Relaxed structures from a DFT study of Cu on Zn's site at the threading edge (a-type) dislocation in ZnO (P63mc)

They can include metastable forms and reference structures, such as a clean host or a free molecule. Learned potentials proposed many of the starting structures, and made any amorphous part.

The defect in the perfect supercell (CuO336Zn335, charge +1, net moment 2 μB), relaxed in r2SCAN:
672
Lattice="17.7938 -19.6126 0 21.0291 19.6126 0 0 0 10.4225" pbc="T T T"
Zn 16.172 -14.949 0.01
Zn 19.414 -14.948 0.011
Zn 22.649 -14.941 0.001
Zn 17.793 -12.134 0.004
Zn 1.609 -0.935 0.01
Zn 4.857 -0.936 0.004
Zn 33.964 -0.937 0.003
Zn 37.212 -0.935 0.01
Zn 3.229 1.875 0.01
Zn 35.593 1.874 0.009
Zn 33.966 4.672 0.001
Zn 21.028 15.872 0
Cu 17.794 -17.747 0.061
O 17.794 -17.742 2.013
O 16.183 -14.952 1.981
O 19.404 -14.952 1.981
O 22.639 -14.947 1.977
O 11.327 -12.144 1.968
O 14.563 -12.149 1.973
O 17.793 -12.148 1.979
O 21.023 -12.148 1.972
O 24.26 -12.144 1.967
O 9.706 -9.34 1.964
O 12.943 -9.343 1.966
O 16.176 -9.344 1.969
O 19.409 -9.344 1.968
O 22.643 -9.344 1.965
O 25.879 -9.341 1.962
O 8.087 -6.536 1.964
O 11.323 -6.539 1.963
O 14.558 -6.54 1.963
O 17.793 -6.54 1.963
O 21.027 -6.54 1.962
O 24.262 -6.539 1.96
O 27.499 -6.537 1.96
O 30.736 -6.535 1.962
O 6.467 -3.732 1.969
O 9.703 -3.735 1.964
O 12.939 -3.736 1.961
O 16.175 -3.736 1.96
O 19.411 -3.737 1.959
O 22.646 -3.736 1.958
O 25.882 -3.736 1.96
O 29.119 -3.734 1.963
O 32.355 -3.732 1.968
O 1.611 -0.921 1.981
O 4.845 -0.93 1.979
O 8.082 -0.933 1.968
O 11.319 -0.933 1.962
O 14.556 -0.934 1.958
O 17.793 -0.934 1.957
O 21.029 -0.934 1.957
O 24.265 -0.934 1.958
O 27.502 -0.933 1.961
O 30.739 -0.932 1.968
O 33.976 -0.93 1.978
O 37.21 -0.922 1.98
O 3.221 1.867 1.98
O 6.46 1.867 1.972
O 9.699 1.868 1.964
O 12.937 1.868 1.959
O 16.174 1.868 1.957
O 19.411 1.869 1.956
O 22.648 1.868 1.957
O 25.885 1.868 1.959
O 29.123 1.868 1.964
O 32.362 1.868 1.972
O 35.601 1.867 1.98
O 8.082 4.668 1.967
O 11.319 4.67 1.961
O 14.556 4.671 1.958
O 17.793 4.671 1.956
O 21.029 4.671 1.957
O 24.265 4.671 1.958
O 27.502 4.67 1.961
O 30.739 4.669 1.967
O 33.977 4.666 1.977
O 9.703 7.471 1.962
O 12.939 7.473 1.959
O 16.175 7.474 1.958
O 19.411 7.474 1.958
O 22.647 7.474 1.959
O 25.883 7.473 1.96
O 29.119 7.472 1.963
O 11.322 10.274 1.96
O 14.559 10.277 1.96
O 17.794 10.277 1.961
O 21.029 10.277 1.962
O 24.264 10.277 1.962
O 27.499 10.276 1.962
O 16.178 13.081 1.964
O 19.412 13.081 1.967
O 22.646 13.081 1.967
O 25.879 13.081 1.966
O 17.798 15.886 1.972
O 21.029 15.886 1.977
O 24.259 15.886 1.972
Zn 14.555 -15.874 2.616
Zn 17.794 -15.86 2.638
Zn 21.032 -15.874 2.617
Zn 12.938 -13.073 2.601
Zn 16.175 -13.072 2.611
Zn 19.412 -13.072 2.611
Zn 22.648 -13.072 2.601
Zn 11.322 -10.272 2.593
Zn 14.558 -10.273 2.597
Zn 17.793 -10.27 2.601
Zn 21.029 -10.272 2.597
Zn 24.265 -10.272 2.592
Zn 27.5 -10.272 2.588
Zn 9.705 -7.471 2.591
Zn 12.941 -7.471 2.591
Zn 16.175 -7.47 2.592
Zn 19.411 -7.469 2.591
Zn 22.646 -7.471 2.589
Zn 25.881 -7.471 2.588
Zn 29.117 -7.471 2.588
Zn 4.852 -4.669 2.597
Zn 8.088 -4.67 2.593
Zn 11.323 -4.67 2.589
Zn 14.558 -4.669 2.588
Zn 17.793 -4.668 2.587
Zn 21.028 -4.668 2.586
Zn 24.263 -4.669 2.586
Zn 27.498 -4.669 2.588
Zn 30.733 -4.67 2.591
Zn 3.235 -1.869 2.61
Zn 6.472 -1.868 2.601
Zn 9.706 -1.868 2.592
Zn 12.941 -1.867 2.587
Zn 16.176 -1.866 2.585
Zn 19.411 -1.866 2.584
Zn 22.646 -1.867 2.584
Zn 25.881 -1.867 2.586
Zn 29.115 -1.868 2.591
Zn 32.35 -1.868 2.6
Zn 35.586 -1.869 2.61
Zn 1.629 0.927 2.639
Zn 4.854 0.934 2.61
Zn 8.087 0.934 2.596
Zn 11.322 0.935 2.589
Zn 14.558 0.935 2.585
Zn 17.793 0.935 2.583
Zn 21.029 0.935 2.583
Zn 24.264 0.935 2.585
Zn 27.499 0.935 2.588
Zn 30.734 0.935 2.596
Zn 33.968 0.934 2.61
Zn 37.193 0.927 2.637
Zn 6.473 3.737 2.601
Zn 9.707 3.737 2.591
Zn 12.941 3.737 2.586
Zn 16.176 3.736 2.584
Zn 19.411 3.736 2.583
Zn 22.646 3.736 2.584
Zn 25.881 3.736 2.586
Zn 29.115 3.736 2.592
Zn 32.349 3.737 2.601
Zn 8.089 6.539 2.593
Zn 11.324 6.539 2.588
Zn 14.558 6.538 2.585
Zn 17.793 6.538 2.584
Zn 21.028 6.537 2.585
Zn 24.263 6.538 2.586
Zn 27.498 6.538 2.588
Zn 30.732 6.539 2.593
Zn 12.941 9.34 2.587
Zn 16.176 9.339 2.587
Zn 19.411 9.339 2.587
Zn 22.646 9.339 2.588
Zn 25.881 9.339 2.588
Zn 29.115 9.34 2.59
Zn 14.558 12.142 2.589
Zn 17.793 12.14 2.591
Zn 21.028 12.139 2.593
Zn 24.264 12.14 2.592
Zn 27.498 12.142 2.591
Zn 16.176 14.943 2.596
Zn 19.41 14.94 2.601
Zn 22.647 14.94 2.601
Zn 21.028 17.741 2.617
O 14.562 -15.879 4.592
O 17.793 -15.873 4.604
O 21.024 -15.879 4.593
O 12.943 -13.076 4.579
O 16.177 -13.08 4.587
O 19.41 -13.08 4.587
O 22.643 -13.077 4.579
O 11.325 -10.274 4.572
O 14.56 -10.276 4.575
O 17.793 -10.276 4.578
O 21.026 -10.277 4.575
O 24.261 -10.275 4.57
O 27.497 -10.273 4.567
O 9.706 -7.471 4.569
O 12.941 -7.473 4.569
O 16.176 -7.473 4.57
O 19.41 -7.473 4.57
O 22.645 -7.473 4.568
O 25.88 -7.472 4.566
O 29.116 -7.471 4.566
O 4.85 -4.666 4.575
O 8.086 -4.668 4.571
O 11.322 -4.67 4.568
O 14.558 -4.67 4.566
O 17.793 -4.67 4.566
O 21.028 -4.67 4.565
O 24.263 -4.67 4.565
O 27.499 -4.669 4.566
O 30.735 -4.668 4.57
O 3.23 -1.864 4.587
O 6.467 -1.866 4.578
O 9.703 -1.867 4.57
O 12.939 -1.868 4.566
O 16.175 -1.868 4.564
O 19.411 -1.867 4.563
O 22.646 -1.868 4.563
O 25.882 -1.868 4.565
O 29.119 -1.867 4.569
O 32.355 -1.865 4.577
O 35.591 -1.864 4.586
O 1.619 0.933 4.605
O 4.846 0.936 4.587
O 8.083 0.934 4.574
O 11.32 0.934 4.567
O 14.556 0.935 4.564
O 17.793 0.935 4.562
O 21.029 0.935 4.562
O 24.265 0.935 4.563
O 27.502 0.935 4.567
O 30.739 0.935 4.574
O 33.975 0.936 4.586
O 37.203 0.933 4.604
O 6.466 3.734 4.579
O 9.702 3.735 4.57
O 12.938 3.736 4.565
O 16.175 3.737 4.562
O 19.411 3.737 4.562
O 22.647 3.737 4.563
O 25.883 3.736 4.565
O 29.119 3.736 4.57
O 32.355 3.735 4.579
O 8.085 6.537 4.571
O 11.321 6.538 4.566
O 14.557 6.539 4.564
O 17.793 6.539 4.563
O 21.029 6.54 4.563
O 24.265 6.539 4.564
O 27.501 6.538 4.567
O 30.737 6.537 4.572
O 12.94 9.341 4.565
O 16.175 9.342 4.565
O 19.411 9.342 4.566
O 22.647 9.342 4.566
O 25.882 9.341 4.567
O 29.118 9.34 4.569
O 14.559 12.144 4.568
O 17.794 12.145 4.57
O 21.029 12.145 4.571
O 24.264 12.144 4.571
O 27.498 12.143 4.569
O 16.178 14.947 4.574
O 19.411 14.947 4.579
O 22.646 14.947 4.579
O 21.029 17.75 4.592
Zn 17.793 -17.743 5.211
Zn 16.17 -14.937 5.226
Zn 19.416 -14.937 5.226
Zn 22.652 -14.939 5.209
Zn 11.32 -12.139 5.201
Zn 14.556 -12.137 5.208
Zn 17.793 -12.136 5.211
Zn 21.031 -12.137 5.208
Zn 24.266 -12.138 5.2
Zn 9.705 -9.338 5.197
Zn 12.94 -9.337 5.199
Zn 16.175 -9.335 5.202
Zn 19.412 -9.335 5.201
Zn 22.647 -9.337 5.198
Zn 25.882 -9.338 5.195
Zn 8.089 -6.538 5.197
Zn 11.324 -6.537 5.196
Zn 14.558 -6.535 5.196
Zn 17.793 -6.534 5.196
Zn 21.029 -6.535 5.194
Zn 24.263 -6.536 5.193
Zn 27.498 -6.537 5.193
Zn 30.733 -6.538 5.195
Zn 6.473 -3.738 5.202
Zn 9.707 -3.736 5.197
Zn 12.941 -3.735 5.194
Zn 16.176 -3.733 5.192
Zn 19.411 -3.733 5.191
Zn 22.646 -3.734 5.191
Zn 25.88 -3.735 5.192
Zn 29.114 -3.736 5.195
Zn 32.349 -3.738 5.201
Zn 1.619 -0.941 5.226
Zn 4.856 -0.936 5.211
Zn 8.091 -0.934 5.201
Zn 11.325 -0.933 5.195
Zn 14.559 -0.932 5.191
Zn 17.793 -0.932 5.19
Zn 21.028 -0.932 5.189
Zn 24.263 -0.933 5.191
Zn 27.497 -0.934 5.194
Zn 30.73 -0.934 5.2
Zn 33.965 -0.936 5.21
Zn 37.203 -0.941 5.225
Zn 3.242 1.871 5.226
Zn 6.474 1.869 5.208
Zn 9.707 1.868 5.197
Zn 12.941 1.869 5.192
Zn 16.176 1.869 5.189
Zn 19.411 1.869 5.189
Zn 22.646 1.869 5.189
Zn 25.88 1.868 5.192
Zn 29.114 1.868 5.197
Zn 32.347 1.868 5.207
Zn 35.58 1.871 5.225
Zn 8.091 4.671 5.2
Zn 11.324 4.671 5.194
Zn 14.558 4.67 5.19
Zn 17.793 4.67 5.189
Zn 21.028 4.67 5.189
Zn 24.263 4.67 5.191
Zn 27.497 4.67 5.194
Zn 30.731 4.671 5.2
Zn 33.964 4.673 5.209
Zn 9.706 7.473 5.195
Zn 12.941 7.472 5.192
Zn 16.175 7.471 5.191
Zn 19.411 7.471 5.191
Zn 22.646 7.471 5.191
Zn 25.881 7.472 5.193
Zn 29.115 7.473 5.196
Zn 11.322 10.274 5.193
Zn 14.557 10.273 5.193
Zn 17.793 10.272 5.194
Zn 21.028 10.272 5.194
Zn 24.264 10.272 5.195
Zn 27.499 10.274 5.195
Zn 16.174 13.074 5.197
Zn 19.41 13.072 5.2
Zn 22.647 13.072 5.2
Zn 25.883 13.074 5.199
Zn 17.791 15.873 5.208
Zn 21.028 15.87 5.209
Zn 24.266 15.873 5.208
O 17.793 -17.743 7.189
O 16.18 -14.948 7.207
O 19.406 -14.948 7.207
O 22.643 -14.944 7.188
O 11.325 -12.142 7.18
O 14.561 -12.146 7.188
O 17.793 -12.144 7.191
O 21.025 -12.146 7.188
O 24.261 -12.143 7.179
O 9.706 -9.339 7.175
O 12.942 -9.342 7.178
O 16.175 -9.341 7.18
O 19.41 -9.342 7.18
O 22.644 -9.342 7.177
O 25.88 -9.34 7.173
O 8.087 -6.537 7.176
O 11.323 -6.538 7.175
O 14.558 -6.539 7.174
O 17.793 -6.539 7.174
O 21.028 -6.539 7.173
O 24.263 -6.539 7.172
O 27.499 -6.537 7.172
O 30.735 -6.536 7.173
O 6.468 -3.734 7.181
O 9.704 -3.735 7.175
O 12.939 -3.736 7.172
O 16.175 -3.736 7.171
O 19.411 -3.736 7.17
O 22.646 -3.736 7.17
O 25.882 -3.736 7.171
O 29.118 -3.735 7.174
O 32.354 -3.734 7.179
O 1.614 -0.926 7.207
O 4.849 -0.932 7.19
O 8.085 -0.933 7.18
O 11.321 -0.933 7.173
O 14.557 -0.933 7.17
O 17.793 -0.934 7.168
O 21.029 -0.934 7.168
O 24.265 -0.933 7.169
O 27.501 -0.933 7.173
O 30.737 -0.932 7.179
O 33.973 -0.932 7.189
O 37.207 -0.927 7.206
O 3.226 1.867 7.208
O 6.463 1.867 7.188
O 9.701 1.868 7.177
O 12.938 1.868 7.171
O 16.174 1.868 7.168
O 19.411 1.869 7.167
O 22.647 1.869 7.168
O 25.884 1.868 7.171
O 29.121 1.868 7.176
O 32.358 1.868 7.187
O 35.594 1.867 7.206
O 8.084 4.669 7.179
O 11.32 4.67 7.172
O 14.557 4.671 7.169
O 17.793 4.671 7.168
O 21.029 4.671 7.168
O 24.265 4.671 7.17
O 27.501 4.67 7.173
O 30.737 4.67 7.179
O 33.972 4.669 7.188
O 9.703 7.471 7.174
O 12.94 7.473 7.171
O 16.175 7.473 7.169
O 19.411 7.473 7.169
O 22.647 7.473 7.17
O 25.882 7.473 7.172
O 29.118 7.472 7.175
O 11.322 10.274 7.172
O 14.558 10.276 7.172
O 17.794 10.276 7.172
O 21.029 10.276 7.173
O 24.264 10.276 7.173
O 27.499 10.275 7.174
O 16.177 13.079 7.177
O 19.412 13.078 7.179
O 22.646 13.078 7.179
O 25.88 13.079 7.178
O 17.796 15.883 7.187
O 21.029 15.88 7.188
O 24.261 15.883 7.188
Zn 14.55 -15.871 7.82
Zn 17.793 -15.883 7.811
Zn 21.037 -15.871 7.82
Zn 12.936 -13.071 7.811
Zn 16.175 -13.069 7.816
Zn 19.411 -13.069 7.816
Zn 22.65 -13.071 7.811
Zn 11.321 -10.271 7.804
Zn 14.557 -10.27 7.808
Zn 17.793 -10.267 7.808
Zn 21.029 -10.27 7.807
Zn 24.266 -10.271 7.803
Zn 27.5 -10.272 7.8
Zn 9.705 -7.471 7.802
Zn 12.94 -7.47 7.802
Zn 16.175 -7.468 7.803
Zn 19.411 -7.468 7.802
Zn 22.646 -7.47 7.801
Zn 25.881 -7.47 7.799
Zn 29.116 -7.471 7.799
Zn 4.854 -4.671 7.808
Zn 8.089 -4.671 7.804
Zn 11.324 -4.67 7.801
Zn 14.558 -4.668 7.799
Zn 17.793 -4.667 7.798
Zn 21.029 -4.668 7.798
Zn 24.263 -4.669 7.798
Zn 27.498 -4.67 7.799
Zn 30.732 -4.671 7.802
Zn 3.239 -1.871 7.816
Zn 6.474 -1.87 7.808
Zn 9.708 -1.868 7.803
Zn 12.941 -1.867 7.798
Zn 16.176 -1.866 7.796
Zn 19.411 -1.866 7.796
Zn 22.646 -1.867 7.796
Zn 25.88 -1.867 7.798
Zn 29.114 -1.868 7.802
Zn 32.347 -1.87 7.808
Zn 35.582 -1.871 7.815
Zn 1.609 0.938 7.808
Zn 4.857 0.932 7.816
Zn 8.09 0.934 7.807
Zn 11.324 0.935 7.8
Zn 14.558 0.935 7.796
Zn 17.793 0.935 7.795
Zn 21.028 0.935 7.795
Zn 24.263 0.935 7.796
Zn 27.498 0.934 7.8
Zn 30.731 0.934 7.807
Zn 33.964 0.932 7.815
Zn 37.211 0.938 7.808
Zn 6.475 3.738 7.811
Zn 9.708 3.737 7.803
Zn 12.942 3.737 7.798
Zn 16.176 3.736 7.795
Zn 19.411 3.736 7.795
Zn 22.646 3.736 7.795
Zn 25.88 3.736 7.798
Zn 29.113 3.737 7.803
Zn 32.346 3.738 7.811
Zn 8.091 6.54 7.804
Zn 11.324 6.539 7.799
Zn 14.559 6.538 7.797
Zn 17.793 6.537 7.796
Zn 21.028 6.537 7.796
Zn 24.263 6.537 7.798
Zn 27.497 6.538 7.8
Zn 30.731 6.539 7.805
Zn 12.941 9.34 7.798
Zn 16.175 9.339 7.798
Zn 19.41 9.338 7.799
Zn 22.646 9.338 7.799
Zn 25.881 9.339 7.8
Zn 29.115 9.34 7.802
Zn 14.557 12.141 7.801
Zn 17.792 12.139 7.803
Zn 21.028 12.138 7.804
Zn 24.264 12.139 7.804
Zn 27.499 12.141 7.803
Zn 16.173 14.941 7.807
Zn 19.41 14.938 7.811
Zn 22.647 14.938 7.811
Zn 21.028 17.735 7.82
O 14.569 -15.883 9.802
O 17.794 -15.944 9.807
O 21.017 -15.883 9.802
O 12.948 -13.08 9.79
O 16.188 -13.1 9.799
O 19.398 -13.1 9.799
O 22.638 -13.081 9.79
O 11.327 -10.276 9.783
O 14.564 -10.284 9.787
O 17.793 -10.281 9.788
O 21.022 -10.284 9.787
O 24.259 -10.277 9.782
O 27.496 -10.274 9.778
O 9.706 -7.472 9.78
O 12.943 -7.476 9.781
O 16.176 -7.475 9.781
O 19.41 -7.475 9.781
O 22.643 -7.476 9.78
O 25.879 -7.473 9.778
O 29.116 -7.47 9.778
O 4.846 -4.658 9.787
O 8.085 -4.667 9.782
O 11.322 -4.671 9.78
O 14.558 -4.671 9.778
O 17.793 -4.671 9.777
O 21.028 -4.671 9.776
O 24.263 -4.671 9.776
O 27.499 -4.669 9.778
O 30.737 -4.667 9.781
O 6.462 -1.863 9.788
O 9.701 -1.867 9.782
O 12.938 -1.868 9.777
O 16.174 -1.868 9.775
O 19.411 -1.868 9.774
O 22.647 -1.868 9.774
O 25.883 -1.868 9.776
O 29.12 -1.867 9.781
O 32.359 -1.863 9.787
O 3.218 -1.843 9.799
O 35.603 -1.844 9.798
O 4.821 0.937 9.799
O 8.073 0.934 9.787
O 11.316 0.934 9.779
O 14.555 0.935 9.775
O 17.792 0.935 9.773
O 21.029 0.935 9.773
O 24.267 0.935 9.775
O 27.506 0.935 9.779
O 30.748 0.935 9.786
O 34 0.937 9.798
O 1.552 0.969 9.806
O 37.266 0.966 9.803
O 6.46 3.732 9.79
O 9.699 3.734 9.781
O 12.937 3.736 9.776
O 16.174 3.737 9.774
O 19.411 3.737 9.773
O 22.648 3.737 9.774
O 25.884 3.736 9.777
O 29.122 3.735 9.782
O 32.361 3.732 9.79
O 8.082 6.535 9.783
O 11.32 6.538 9.778
O 14.557 6.539 9.775
O 17.793 6.54 9.774
O 21.029 6.54 9.775
O 24.265 6.54 9.776
O 27.502 6.538 9.779
O 30.739 6.536 9.784
O 12.94 9.342 9.777
O 16.176 9.343 9.777
O 19.411 9.344 9.777
O 22.647 9.344 9.778
O 25.882 9.342 9.779
O 29.118 9.34 9.78
O 14.56 12.147 9.779
O 17.794 12.147 9.781
O 21.029 12.148 9.783
O 24.264 12.147 9.782
O 27.497 12.146 9.781
O 16.182 14.955 9.786
O 19.412 14.953 9.79
O 22.646 14.953 9.79
O 21.028 17.756 9.802
Zn 11.324 -12.14 10.412
Zn 14.562 -12.145 10.418
Zn 21.025 -12.144 10.418
Zn 24.263 -12.14 10.412
Zn 9.706 -9.339 10.408
Zn 12.943 -9.341 10.41
Zn 16.176 -9.336 10.414
Zn 19.41 -9.335 10.413
Zn 22.643 -9.341 10.409
Zn 25.88 -9.339 10.406
Zn 8.089 -6.538 10.408
Zn 11.325 -6.538 10.407
Zn 14.559 -6.536 10.407
Zn 17.793 -6.534 10.407
Zn 21.028 -6.535 10.406
Zn 24.262 -6.538 10.405
Zn 27.497 -6.538 10.405
Zn 30.732 -6.538 10.406
Zn 6.473 -3.736 10.414
Zn 9.708 -3.737 10.408
Zn 12.941 -3.735 10.405
Zn 16.176 -3.734 10.404
Zn 19.411 -3.733 10.403
Zn 22.645 -3.734 10.403
Zn 25.879 -3.736 10.404
Zn 29.114 -3.736 10.407
Zn 32.348 -3.737 10.413
Zn 8.09 -0.935 10.413
Zn 11.324 -0.934 10.406
Zn 14.558 -0.933 10.403
Zn 17.793 -0.932 10.401
Zn 21.028 -0.932 10.401
Zn 24.263 -0.933 10.402
Zn 27.497 -0.934 10.406
Zn 30.731 -0.935 10.413
Zn 6.463 1.866 10.418
Zn 9.702 1.867 10.409
Zn 12.939 1.868 10.403
Zn 16.175 1.869 10.401
Zn 19.411 1.869 10.4
Zn 22.647 1.869 10.401
Zn 25.883 1.868 10.403
Zn 29.12 1.867 10.408
Zn 32.358 1.867 10.417
Zn 8.087 4.669 10.411
Zn 11.322 4.67 10.405
Zn 14.557 4.67 10.402
Zn 17.793 4.671 10.4
Zn 21.029 4.67 10.401
Zn 24.264 4.67 10.402
Zn 27.5 4.67 10.405
Zn 30.734 4.669 10.412
Zn 9.704 7.471 10.406
Zn 12.94 7.472 10.403
Zn 16.175 7.472 10.402
Zn 19.411 7.472 10.402
Zn 22.646 7.472 10.403
Zn 25.882 7.472 10.404
Zn 29.117 7.472 10.407
Zn 11.322 10.273 10.404
Zn 14.557 10.275 10.404
Zn 17.793 10.274 10.405
Zn 21.029 10.274 10.406
Zn 24.264 10.274 10.406
Zn 27.499 10.275 10.406
Zn 16.175 13.078 10.409
Zn 19.41 13.075 10.411
Zn 22.647 13.075 10.412
Zn 25.881 13.079 10.41
Zn 17.794 15.882 10.417
Zn 24.263 15.883 10.418
